Within r2SCAN, Pb3ZnSe2Te2 (#38) is found to have a theoretical min. direct gap of 0.887 eV.

ZrNiCuAl (#164) was studied in r2SCAN+rVV10, where its theoretical electronic band gap equals 0.00 eV.

ordered PbS0.4Se0.6 (#139) was studied in CAM-B3LYP+SOC, where its theoretical electronic band gap equals 2.39 eV.

Within PET-MAD-S 1.6 (machine-learned potential), Ir2Pd3 (#12) is found to have a V/N of 14.6 Å³ per atom.

Within PBEsol, ScAgZnAl (F-43m) is found to have a theoretical electronic band gap of 0.00 eV.

Within PET-MAD-S 1.6 (machine-learned potential), Ag4Ti2SeSTe4 (Cm) is found to have a Debye temperature Θ_D from the average sound velocity of 131.8 K.

Li3AgBr3I (#8) was studied in PBEsol, where its static relative permittivity equals 5.3.

YZn2SbO6 (R3) was studied in SG4, where its average electron effective mass equals 0.30 m_0.

Within r2SCAN+rVV10, MgSn3O4 (#38) (remark: without LO-TO splitting) is found to have a highest optical phonon frequency at Γ of 582 cm-1.

Within PET-MAD-S 1.6 (machine-learned potential), SrAlF6 (Fm-3m) (+3.6% biaxial strain in the (001) plane, other dimensions held) (remark: without LO-TO splitting) is found to have a highest optical phonon frequency at Γ of 589 cm-1.

Within EV93, Sr2LaFeO6 (#225) (in the Ba2LaFeO6 lattice) is found to have a net spin moment of 0.30 μ_B/atom.

Zr4N2SbS (P-6m2) was studied in r2SCAN+SOC (remark: doubtful: the average over energy may be far from the value at the Fermi level itself, and can even change the other way), where its N(E) within ~0.2 eV of E_F equals 0.339 states/eV per atom.

LiAsF6 (lithium hexafluoroarsenate) (#12) was studied in HSE06, where its theoretical min. direct gap equals 8.164 eV.

Within HSE06+D3, N (P42/mnm) (at 1 GPa) (remark: doubtful: two programs disagree under rVV10) is found to have a unit-cell edge length a of 3.773 Å, a shortest N–neighbor distance in the first coordination shell of 1.101 Å, a distance from N to its farthest first-shell neighbor of 1.101 Å and a ΔV/V of -14.05 %.

Within r2SCAN, Zn2CdHgS3Se (Pm) (-1.2% biaxial strain in the (001) plane) is found to have a V/N of 22.9 Å³ per atom.

Within PBEsol, In3GaN2SbP (#8) is found to have an aggregate shear-wave velocity V_S of 2.236 km s⁻¹ and a Debye temperature Θ_D from the average sound velocity of 272.7 K.